Computed values

Task: estimate the rev-vdW-DF2//r2SCAN+rVV10 result for tricarbonyl(trimethylenemethane)ruthenium adsorbed on a full inhibitor layer of (dimethylamino)trimethylsilane (bound by SiMe3(NMe2) → SiC3H9* + C2H6N*; 1.3 per nm²) on bare C54 TiSi2(001) surface (1.57 nm² periodic slab model) (remark: not checked against measurements; the slab has a lower form).
Answer: molecular ΔE_ads (negative for binding) -0.57 eV

Q: What does r2SCAN + Boltzmann transport with a constant mean free path give for LaNiSn in Pnma (r2SCAN-relaxed structure, b < c < a) (remark: not checked against measurements)?
A: The transverse ordinary magnetoresistance Δρ/ρ0 (three-axis mean, B × mean free path = 100 T·nm) is 2.3 %, the transverse ordinary magnetoresistance Δρ/ρ0 (three-axis mean, B × mean free path = 1000 T·nm) is 57 %, the orbital Δρ∥/ρ0 averaged over three axes at Bℓ = 100 T·nm is 1.4 % and the orbital Δρ∥/ρ0 averaged over three axes at Bℓ = 1000 T·nm is 27 %.

Q: What does RPBE give for a 3-atom W cluster on bare β-Mo2N(001) (lowest form found, unreacted with the surface) (remark: the same calculation in r2SCAN+rVV10 missed its lab check; rests on an intact structure that is metastable against reacting with the surface)?
A: The energy gain per atom on clustering of isolated adatoms (positive if clustering is favourable) is 0.64 eV, the energy to remove one atom from the cluster as an isolated adatom is 1.24 eV, the per-atom energy with the bulk metal as zero is 2.30 eV and the E_bind per atom, free-atom reference (positive = stable) is 5.35 eV.

Q: What does r²SCAN give for the B_C–O_C center in 4H-SiC (4H polytype, charge +1, Cs symmetry, atom: the defect's B, with 4 Si as neighbours)?
A: The maximum eigenvalue of the atom's 3×3 on-site Hessian block (all other atoms frozen) is 31.7 eV/Å², the second-largest eigenvalue of the single-atom Hessian (all other atoms frozen) is 27.7 eV/Å² and the minimum principal value of the onsite force-constant tensor Φii (all other atoms clamped) is 21.2 eV/Å².

Task: estimate the LAK on r2SCAN geometries result for a Ga atom (neighbours O at 1.83, 1.85 and 1.86 Å; H at 1.69 Å; nearest metal In at 2.97 Å; 1.69 Å from the defect) at an O vacancy holding two H (charge +2; as one H on metal and a hydroxyl; the missing O was bonded to 2 In, 1 Ga and 1 Zn; nearest metals Ga at 1.9 Å, In at 2.2 Å, In at 2.6 Å, Zn at 2.6 Å and Zn at 3.5 Å) in low-density amorphous structure of InGaZnO4 at 4.75 grams per cubic centimetre (remark: such values missed their lab check; a learned potential made the glass).
Answer: ⁷¹Ga quadrupolar coupling constant C_Q 15.5 MHz and ηQ 0.20

Q: What does transition-state theory on r2SCAN+rVV10 give for the reaction Si-OH + NH3 → Si-NH2 + H2O of one molecule with one Si-OH bond in amorphous SiO2 containing one OH for every six silicon atoms (simulated as Si36O75H6) (single reaction site chosen for low E_product, 1.62 Å bond, first shell of attacked Si: 4 O, of leaving O: 1 H and 1 Si, θ(Si–O–H) = 114°) (remark: not checked against measurements; the glass is a bond-switching model; other bonds change too; the highest of 2 saddles; includes the molecule's move from another atom, where it may react more easily; no tunnelling or back reaction)?
A: The log10 prefactor (s⁻¹, incl. ZPE term, 25 °C) is 14.9, the log₁₀ k (k in s⁻¹, from the reactant complex, 400 °C) is 1.0, the log10 prefactor (s⁻¹, incl. ZPE term, 400 °C) is 13.7, the log₁₀ k (k in s⁻¹, from the reactant complex, 900 °C) is 6.0 and the log10 prefactor (s⁻¹, incl. ZPE term, 900 °C) is 13.3.

Task: estimate the r2SCAN+rVV10 result for the etch step *AlBr + *Br → AlBr2(g) (the Al is an adatom, and takes Br from the terrace) on RuAl(110) with 4.0 bromine atoms per square nanometre on the terrace (in-plane supercell area: 1.00 nm2) (remark: other bonds change too; r2SCAN+rVV10's magnetism here may be an artefact; the saddle may be that of another motion).
Answer: Bader charge of the reacting Al atom at the transition state 2.06 e and Bader charge of the reacting Br atom at the transition state -0.79 e

Task: estimate the HSE06 on r2SCAN geometries result for an In atom (bonded to 5 O at 2.09 to 2.16 Å) in indium gallium oxide (amorphous, 1 In per 5 Ga) (sample 2, generated by quenching, no defect introduced) (remark: such values missed their lab check, which had only other elements; a learned potential made the glass).
Answer: ¹¹⁵In NMR quadrupolar coupling parameter C_Q 151 MHz

Q: What does HSE give for Cl_O in monoclinic ZrO2 in P21/c (charge 0, spin 1/2, on the O site with 3 Zr at a mean 2.09 Å, about C1 symmetry, nucleus: Zr with 7 O at 2.03 to 2.32 Å, 4.02 Å from the atom with the most spin) (remark: not checked against measurements)?
A: The ⁹¹Zr nuclear quadrupole coupling constant (NQCC) is -26.8 MHz and the quadrupolar asymmetry parameter ηQ is 0.71.

Task: estimate the r2SCAN ΔSCF on r2SCAN+rVV10 geometries result for a surface Zn atom (bonded to 4 O; 1.2 Å below the adsorbate-free surface's top heavy atom; one of 2 alike) beside the adsorbed product of the step OH* + aniline → NHPh* + H2O on hydroxylated wz-ZnO(0001) (5.6 μ-OH nm⁻²) (adsorption density 0.92 nm⁻²) (remark: the slab has an unscreened polarization field; the product may have lower forms).
Answer: Zn 2p3/2 final-state shift vs. the substrate line 0.13 eV

Task: estimate the scalar-relativistic CCSD(T) result for an isolated pair of neutral Cl and Rb atoms (lowest electronic state found, head-on collision, by centre-of-mass energy) (remark: not checked against measurements).
Answer: distance of closest approach at 1 eV 1.966 Å, distance of closest approach at 3 eV 1.878 Å, distance of closest approach at 10 eV 1.679 Å, distance of closest approach at 30 eV 1.390 Å, distance of closest approach at 100 eV 1.066 Å and distance of closest approach at 300 eV 0.789 Å

Q: What does LAK on r2SCAN geometries give for an O atom (bonded to 2 In and 2 Ga at 1.87 to 2.54 Å) in amorphous In-Ga oxide (In:Ga = 1:1) (defect-free, quenched sample 1) (remark: such values missed their lab check; a learned potential made the glass)?
A: The oxygen-17 quadrupolar coupling C_Q is 3.65 MHz.

Q: What does r2SCAN+rVV10 give for one CO molecule on free-standing graphene with a six-atom hole (one ring) whose 6 rim atoms are replaced by N (chemisorbed) (remark: one such state, which may not be the lowest)?
A: The largest shift in position of a sheet atom is 0.23 Å and the total magnetic moment is 0.00 Bohr magnetons.

Q: What does a mean-field microkinetic model on r2SCAN+rVV10//rev-vdW-DF2 (worse than guessing on published processes) give for IrSi-on-IrSi(011) thermal ALD (Si termination, b < a < c, Ir(acac)(CO)2 precursor, then SiH2Cl2 co-reactant) (doses: 10 Pa for 2 s then 100 Pa for 10 s, with 5 s purges, acac: acetylacetonate) (remark: this model missed its lab check; growth from the precursor alone may be false; the precursor already loosens a ligand as it lands; the model has no sink for the precursor's carbon, so any that stays limits growth; some by-products' volatility is assumed; saturation is unsure, as dense layers rebuild the surface)?
A: The T_min of the ALD window (scan range 50–400 °C) is 350 °C.

Q: What does PBE0-D3(BJ)//ωB97X-D3(BJ) give for Co(CH2CHCH2)(CO)2 + H2 → CoH2(CH2CHCH2)(CO)2 (gas phase, oxidative addition) (remark: the same calculation in ωB97M-V missed its lab check on activation energies)?
A: The relative enthalpy ΔH of the singlet TS in step 2 of 2 at 298 K (separated reactants as zero) is 27.7 kJ mol⁻¹.

Task: estimate the r2SCAN+rVV10 result for a full inhibitor layer of acetic acid (bound by AcOH + OH* → C2H3O2* + H2O) on amorphous WO3 with 4.1 OH per nm² (a model of tungsten's native oxide) (1.46 nm² cell, 3.4 molecules per nm²) (remark: another form might fill its gaps; one patch of a glass that a learned potential made).
Answer: highest occupied level of the slab relative to vacuum -7.12 eV and slab CBM vs. vacuum -5.09 eV

Task: estimate the r2SCAN+rVV10 result for a C atom (bonded to 3 H and O) of intact adsorbed MeOH on clean (-111) face of HfO2 in the monoclinic phase (adsorption density 0.76 nm⁻²).
Answer: C–H bond length 1.09 Å, C–O bond length 1.43 Å and z − z(top heavy atom of the adsorbate-free surface) 1.8 Å

Task: estimate the transition-state theory on ωB97M-V//r2SCAN+rVV10 result for the reaction [C4H10O3Si]H* + Ru(EtCp)2 → [C4H10O3Si]Ru(EtCp)* + EtCpH (Ru(EtCp)2 = bis(ethylcyclopentadienyl)ruthenium) at a full inhibitor layer of butyltrihydroxysilane (bound by Si(nBu)(OH)3 + NH2* → SiC4H11O3* + NH3; 3.4 per nm²), less one molecule per cell, on amorphous Si3N4 with 4.3 NH2 and 4.3 NH per nm² (1.16 nm² cell, gas at 10 Pa) (remark: not checked against measurements; its edge-sharing tetrahedra may be unusually reactive; one patch of a glass that a learned potential made; the product can fall back, so it assumes a further step that takes 1 s; the reference layer relaxed to a lower form; the slab has a lower form; with estimated vibrations).
Answer: log10(net TOF / s⁻¹) at 150 °C, without competing reactions -18.8, log10(net TOF / s⁻¹) at 250 °C, without competing reactions -14.8 and log10(net TOF / s⁻¹) at 350 °C, without competing reactions -11.8

Task: estimate the PBE0-D3(BJ) result for the gas-phase reaction SiH2Cl2 + NH3 → SiHCl2(NH2) + H2 (remark: not checked against measurements; the barrier from the reactants' complex may be much higher).
Answer: ΔH^‡ at 298 K for one step, referenced to isolated reactants 129.1 kJ mol⁻¹ and ΔS_act at 298 K, 1 bar (one step, reactants at infinite separation) -143 J/(mol K)

Q: What does r²SCAN give for H_i in cubic BAs (lowest-energy structure taken separately for each charge) (remark: not checked against measurements)?
A: The trap level Et − Ev (0/-) is 0.75 eV, the dε(0/-1)/dP, referenced to the VBM is -13 meV/GPa and the d[EC − ε(0/-1)]/dP is 6 meV/GPa.

Task: estimate the rev-vdW-DF2 result for Cu on Ga's site in free-standing monolayer GaS (remark: such values missed their lab check).
Answer: trap level Et − Ev (0/-) 1.34 eV, trap depth Ec − Et (0/-) 1.09 eV, (0/-1) charge transition level relative to the vacuum level -5.11 eV, trap level Et − Ev (-/2-) 2.39 eV, trap depth Ec − Et (-/2-) 0.04 eV and (-1/-2) charge transition level relative to the vacuum level -4.06 eV

Task: estimate the DFT-LDA result for Al,Gd-codoped polar orthorhombic (Pca2_1) HfO2 with Al on 3.12% and Gd on 3.12% of the cation sites and compensating vacancies on 1.56% of the O sites (mechanically free, single SQS configuration Hf30AlGdO63, uniform polarization flip, spacer layers turn polar and polar layers turn into spacers) (remark: not checked against measurements).
Answer: E_reversed − E_initial (dopants fixed in place) 22.5 meV per formula unit and spontaneous polarization Ps (half the switched charge along c) 50.7 μC/cm2

Q: What does HSE give for Sn on In's site in bixbyite In2O3 in Ia-3 (in its lowest form at each charge) (remark: not checked against measurements)?
A: The formation enthalpy change ΔHf of the defect (q = +1, EF = E_VBM) at -1.5% hydrostatic volumetric strain is -32 meV, the formation enthalpy change ΔHf of the defect (q = +1, EF = E_VBM) at +1.5% hydrostatic volumetric strain is 31 meV, the change in defect formation energy at -2% biaxial strain in the (001) plane, most favorable orientation, charge state +1, Fermi level at the VBM is -3 meV, the change in defect formation energy at +2% biaxial strain in the (001) plane, most favorable orientation, charge state +1, Fermi level at the VBM is 77 meV, the ΔE_form (-1% strain, uniaxial stress ∥ [110], q = +1, EF at VBM, most stable orientation) is -11 meV and the ΔE_form (+1% strain, uniaxial stress ∥ [110], q = +1, EF at VBM, most stable orientation) is 1 meV.

Q: What does transition-state theory on HSE06-D3(BJ)//r2SCAN+rVV10 give for the reaction O-H* + Mo(cht)(CO)3 → O-Mo(CO)3(cht·H)* (Mo(cht)(CO)3 = tricarbonyl(cycloheptatriene)molybdenum) at a full inhibitor layer of (dimethylamino)trimethylsilane (bound by SiMe3(NMe2) + H* → SiC3H9* + C2H7N; 2.8 per nm²) on a-SiO2 (4.1 OH/nm²) (10 Pa gas pressure, 1.45 nm² cell) (remark: not checked against measurements; an upper limit; from a constrained structure, not a true saddle; one patch of a glass that a learned potential made; the final products' energy is unknown; the slab has a lower form; the true top may be higher; with estimated vibrations)?
A: The log10(net TOF / s⁻¹) at 150 °C, without competing reactions is -23.5, the log10(net TOF / s⁻¹) at 250 °C, without competing reactions is -19.3 and the log10(net TOF / s⁻¹) at 350 °C, without competing reactions is -16.4.

Task: estimate the CCSD(T)//ωB97X-D3(BJ) result for the gas-phase dissociative ionization e⁻ + MgMe(OH) → Mg(OH)⁺ + CH3 + 2 e⁻ (remark: not checked against measurements).
Answer: minimum energy thermochemically required for the reaction at 0 K 10.12 eV

Task: estimate the HSE06-D3(BJ)//r2SCAN+rVV10 result for the reaction MoCl5 → MoCl5* (between the inhibitors) at a full inhibitor layer of bis(dimethylamino)dimethylsilane (bound by SiMe2(NMe2)2 + H* → SiC4H12N* + C2H7N; 1.8 per nm²) on a-Al2O3 (7.2 OH/nm²) (1.11 nm² periodic slab model) (remark: not checked against measurements; one patch of a glass that a learned potential made; the slab has a lower form).
Answer: ΔE, separated reactants → adsorbed products -2.13 eV

Q: What does ωB97M-V//ωB97X-D3(BJ) give for gaseous W(PF3) (name: (trifluorophosphine)tungsten) (remark: not checked against measurements; includes a large, rough spin-orbit shift; a ground state's spin is unsure)?
A: The ionization energy without geometry relaxation is 7.17 eV and the IP_ad is 6.70 eV.

Task: estimate the rev-vdW-DF2 result for substitutional defect Ge_Mo in an unsupported 2H-MoTe2 sheet one monolayer thick (remark: not checked against measurements).
Answer: formation energy when neutral (from diamond-structure Ge and bcc Mo) 3.05 eV

Q: What does r2SCAN on r2SCAN+rVV10 geometries give for reacted H2Se (split into HSe (on Si) and H (on Si)) on bare Si(100), with buckled dimers (p(2×2)) (coverage 0.85 per nm²) (remark: other products may be lower)?
A: The ΔE_vac relative to the adsorbate-free surface is 0.04 eV.

Task: estimate the PBE0-D3(BJ)//ωB97X-D3(BJ) result for the gas-phase dissociation Mo(NtBu)2Br2 → Mo(NtBu)2Br + Br (remark: not checked against measurements).
Answer: 0 K bond dissociation energy 3.65 eV

Q: What does r2SCAN+rVV10 give for a Sn atom (bonded to 4 N, and to 2 Ru of the surface) of intact adsorbed Sn(NMe2)4 on clean (0001) surface of ruthenium (adsorption density 0.99 nm⁻²) (remark: partly dissociated, with a bond stretched by over 18%; at best metastable, as a reacted form is lower)?
A: The minimum Sn–N bond length is 2.07 Å, the maximum bond distance r_max(Sn–N) is 2.48 Å, the Sn–Ru bond length to the surface is 2.78 Å and the z − z(top heavy atom of the adsorbate-free surface) is 2.4 Å.

Q: What does B2GP-PLYP-D3(BJ)//ωB97X-D3(BJ) give for the gas-phase dissociative electron attachment e⁻ + SiCl3(NEtMe) → SiCl3 + NEtMe⁻ (remark: not checked against measurements)?
A: The minimum energy thermochemically required for the reaction at 0 K is 3.58 eV.